When Cu2F6Pb (C2/m) is calculated with r²SCAN, the E_f is -2.1 eV/atom. When Cr6Mn2V (C2/m) is calculated with r²SCAN, the E_f is 0.2 eV/atom. We ran r2SCAN+rVV10 on Cs5PaSe5 (C2) and found that its E_f is -1.5 eV/atom. We ran r²SCAN on Au3Cu3Zn2 (Immm) and found that its E_f is -0.1 eV/atom.